Simulation summary

r2SCAN meta-GGA gives ZrRhPd (No. 8) a states at the Fermi level per eV per atom of its element (Zr 4d) of 0.52, a states at the Fermi level per eV per atom of its element (Rh 4d) of 0.29 and a states at the Fermi level per eV per atom of its element (Pd 4d) of 0.15.
r2SCAN meta-GGA predicts that Ba4SrRu3O12 (No. 186) has an energy of formation of -2.25 eV/atom.
r2SCAN meta-GGA predicts that Ca5Au2Bi (No. 140) has a shear modulus of 18.1 GPa, a Young's modulus of 46.6 GPa, a Poisson ratio of 0.29, a density of 5.64 g/cm³, a hydrostatic bulk modulus of 36.5 GPa and a universal anisotropy index of 0.54.
r2SCAN meta-GGA predicts that La2Cu4ZnGa3 (No. 115) has a resistivity times mean free path along worst axis of 20.4 ×10⁻¹⁶ Ω m².
HSE06 hybrid DFT predicts that Tl3Np3GeS8 (R-3m) has a calculated band gap of 1.03 eV.
r2SCAN meta-GGA gives Th2IrAs2 (P63/mmc) a states at the Fermi level per eV per atom of its element (Th 6d) of 0.94, a states at the Fermi level per eV per atom of its element (Th 5f) of 0.25, a states at the Fermi level per eV per atom of its element (Ir 5d) of 0.30, a states at the Fermi level per eV per atom of its element (As 4s) of 0.005 and a states at the Fermi level per eV per atom of its element (As 4p) of 0.084.
r2SCAN+rVV10 predicts that NaB(OH)4 (P21/c) has an elastic constant (C44) of 15.3 GPa, an elastic constant (C55) of 20.6 GPa, an elastic constant (C66) of 5.0 GPa, an elastic constant (C15) of -3.3 GPa, an elastic constant (C25) of -4.4 GPa and an elastic constant (C35) of -0.5 GPa.
r2SCAN meta-GGA predicts that Nb2RhSi2 (No. 12) has an absorption of a small sphere in water (400 to 700 nm) of 12 μm²/μm³ and an absorption of a small sphere in water (700 to 1350 nm) of 4.1 μm²/μm³.
r2SCAN+rVV10 predicts that Tl4SF2 (Cmcm) has a volume of 24.2 Å³/atom.
r2SCAN+rVV10 predicts that YSnBr5 (No. 11) has an energy above hull of 38 meV/atom, a cohesive energy of 3.71 eV/atom, a density of 4.62 g/cm³ and a formation energy with spin-orbit coupling of -1.528 eV/atom.
r2SCAN meta-GGA gives Sc2Ti2O5Se2 (No. 139) a quadrupole coupling size (Ti) of 18.6 MHz, a highest NQR line (Ti) of 3.99 MHz, a field gradient Vzz (Se) of -3.02 ×10²¹ V/m² and a field gradient's asymmetry (Se) of 0.00.
r2SCAN+rVV10 gives C30H34N8O8 (No. 2) an energy above hull of 207 meV/atom, a cohesive energy of 4.89 eV/atom and a density of 1.47 g/cm³.
r2SCAN meta-GGA predicts that Zr4Ti2Ga3N3 (No. 15) has a resistivity times mean free path along worst axis of 26.3 ×10⁻¹⁶ Ω m².
r2SCAN meta-GGA predicts that Mg2Zr3Pd3 (P63/mcm) has a states at the Fermi level per eV per atom of its element (Zr 4d) of 1.77 and a states at the Fermi level per eV per atom of its element (Pd 4d) of 0.26.
r2SCAN shifted to the HSE06 gap gives EuHBr (No. 129) a refractive index at long wavelengths of 2.05, an electronic permittivity of 4.21, a refractive index at 589 nm of 2.16, a birefringence at long wavelengths of 0.031, a birefringence at 589 nm of 0.052 and an onset of direct absorption at 1 per μm of 2.58 eV.
r2SCAN+U+rVV10 gives C4H12Mo5N2O16 (C2/c) an energy of formation of -1.13 eV/atom.